DFT results

crystal	space group	case	theory	remark	result
α-cristobalite SiO2(101) with 4.9 single silanols per nm²	-	Cl atom (in Cl3H2HfO3Zr; bonded to Hf; accepting an H bond from O; one of 3 alike) of the adsorbed product of the step Zr-O-H* + HfCl4 → Zr-O-HfCl3* + HCl (earlier: ZrCl4 binds at O-H and loses Cl as HCl, then H2O replaces the grafted group's Cl with OH, releasing HCl (three times)), coverage 0.61 per nm²	PBEsol ΔSCF on r2SCAN+rVV10 geometries	its lab check passed, but had no case like this; the product may have lower forms	core-level Cl 2p3/2 binding energy (from the vacuum level of the adsorbate-free surface, calibrated to one measured line) 204.72 eV
W	Im-3m	hop of a single Ag impurity into an adjacent W vacancy, hop length 2.74 Å, hop vector (0.5, 0.5, 0.5) in units of the lattice vectors a, b, c	r²SCAN	not checked against measurements	energy barrier 0.72 eV
aqueous conversion of C5H9NO4 (singlet, protonated at amine N and carboxyl O) to C5H9NO4 (singlet, closed by a hydrogen bond from an acidic OH to another of its oxygens, protonated at amine N and carboxyl O)	-	ligand, in any protonation state: L-glutamate	LC-ωPBE-D3(BJ)/SMD//B3LYP-D4 with no outer waters	not checked against measurements	standard Gibbs energy change at 25 °C -8.2 kJ/mol
amorphous Si3N4 with 4.3 NH2 and 4.3 NH per nm²	-	reaction N-H* + HfCp(NMe2)3 → N-Hf(C5H5)(NMe2)2* + HNMe2 (HfCp(NMe2)3 = (cyclopentadienyl)tris(dimethylamido)hafnium) at a full inhibitor layer of acetic acid (bound by AcOH + NH2* → C2H3O2* + NH3; 4.3 per nm²), 1.16 nm² cell	rev-vdW-DF2//r2SCAN+rVV10	not checked against measurements; its edge-sharing tetrahedra may be unusually reactive; one patch of a glass that a learned potential made; the slab has a lower form	reaction energy (from the separated reactants to the separated products) 0.57 eV
Mo adatom on Pd(100)	-	-	GGA-PBEsol	the adatom is metastable, as it's lower once it enters or rearranges the surface; functionals disagree on its spin	distance to the nearest Pd atom (at its lowest site) 2.34 Å; height above the clean surface's outermost atom (at its lowest site) 0.90 Å; Bader charge (at its lowest site) 0.90 e; magnitude of its Hirshfeld spin moment (at its lowest site) 0.00 μB
gas-phase reaction CH2C(NH2)NH2 → CHCNH2 + NH3	-	-	rev-vdW-DF2//PBE0-D3(BJ)	not checked against measurements	reaction enthalpy at 298 K 169.9 kJ/mol
short-circuited W(110)/Hf0.5Zr0.5O2(001)/W(110) capacitor with a polar Pca2_1 film	-	8 cation planes thick, ordered alloy, at -1% biaxial strain, bcc W strained to fit the film, abrupt single-domain model, polarization counted from cubic fluorite, at the interface that the polarization points toward	r2SCAN+rVV10	not checked against measurements	distance from the film's outermost cations to the electrode's first plane 2.56 Å; buckling of the electrode's first plane 0.32 Å; Bader charge of the nearer half of the electrode -0.12 e/nm²; mean Bader charge of the film's outermost O -1.26 e; greatest height of the film's O beyond its outermost cations 0.90 Å
bond scission of adsorbed CH3CH(CH2)OH that gives CH2CH(CH2)OH* and H* on iridium (111)	-	-	harmonic transition-state theory on rev-vdW-DF2	this method missed its lab check on barriers	log10 of the forward rate constant in s⁻¹ (200 °C) 7.5; log10 of the forward rate constant in s⁻¹ (300 °C) 8.4; log10 of the forward rate constant in s⁻¹ (400 °C) 9.0; log10 of the backward rate constant in s⁻¹ (300 °C, per site at unit coverages) 5.3
amorphous InGaZnO4 (cooled at 270 K/ps)	-	In atom (bonded to 6 O; 3.66 Å from the defect) at interstitial H (charge -1; as H on metal; nearest metals Zn at 1.7 Å, In at 1.9 Å, Zn at 2.6 Å, Ga at 2.8 Å and Ga at 3.0 Å)	HSE06 on r2SCAN geometries	such values missed their lab check, which had only other elements; a learned potential made the glass; usually not the lowest form at this charge	quadrupole coupling C_Q of ¹¹⁵In 176 MHz
amorphous HfO2 with 6.7 OH per nm²	-	reaction O-[C5H13O2Si]* + Hf(OtBu)4 → O-Hf(OtBu)3* + [C5H13O2Si]OtBu* (Hf(OtBu)4 = tetrakis(tert-butoxo)hafnium) at a full inhibitor layer of trimethoxy(propyl)silane (bound by Si(nPr)(OMe)3 + H* → SiC5H13O2* + CH4O; 2.5 per nm²), 1.19 nm² cell	r2SCAN+rVV10	an unconfirmed saddle; one patch of a glass that a learned potential made	reacting Si-O distance at the transition state (shorter of two) 1.70 Å; reacting Si-O distance at the transition state (longer of two) 3.11 Å; reacting Hf-O distance at the transition state (shorter of two) 2.00 Å; reacting Hf-O distance at the transition state (longer of two) 2.93 Å
the gas-phase dissociative electron attachment e⁻ + CuCl → Cu + Cl⁻	-	-	B2GP-PLYP-D3(BJ)//ωB97X-D3(BJ)	not checked against measurements	thermochemical threshold energy at 0 K 0.14 eV
reaction cyclo[CCHCHCHCHCH]* → cyclo[CCCHCHCHCH]* + H* on Si-terminated hexagonal MoSi2(10-11)	-	-	r2SCAN+rVV10//rev-vdW-DF2	not checked against measurements	reaction energy (each species adsorbed separately) -0.58 eV
hydroxylated α-Al2O3(0001) (15.3 bridging OH/nm²)	-	gain peak (mostly the antisymmetric deformation of CH3 bonded to N) in the infrared difference spectrum (after less before, reacting groups only, field normal to the surface, 20 cm-1 line width) of the step O-H* + SiMe2(NMe2)2 → O-SiMe2(NMe2)* + HNMe2, supercell cross-section 1.4 nm²	r2SCAN+rVV10	not checked against measurements; the product may have lower forms	infrared intensity gained (per cell, as that of one line of the same height) 7.7 km/mol
gas-phase reaction Co(MeCp)(CO)2 → Co(CO)2 + MeCp	-	-	a collision-limit estimate on ωB97M-V//PBE0-D3(BJ)	not checked against measurements; unsure, as CCSD(T) disagrees	log10 of an upper bound on the high-pressure rate constant in s⁻¹ (200 °C) -15.3; log10 of an upper bound on the high-pressure rate constant in s⁻¹ (300 °C) -9.2; log10 of an upper bound on the high-pressure rate constant in s⁻¹ (400 °C) -4.9
gaseous YCl3(AsH3)	-	name: (arsine)trichloroyttrium	ωB97X-D3(BJ)	-	Hirshfeld charge on the Y atom 0.63 e; Hirshfeld charge on each Cl atom -0.31 e; Hirshfeld charge on the arsine ligand 0.30 e
adlayer of chd on Al-terminated RuAl(100)	-	1.07 nm² cell, chd: 1,3-cyclohexadiene	rev-vdW-DF2	-	work function (0.9 per nm²) 3.47 eV; mean Bader charge per adsorbate (0.9 per nm²) -1.58 e; work function (1.9 per nm²) 3.54 eV; mean Bader charge per adsorbate (1.9 per nm²) -1.56 e; work function (2.8 per nm²) 3.65 eV; mean Bader charge per adsorbate (2.8 per nm²) -1.54 e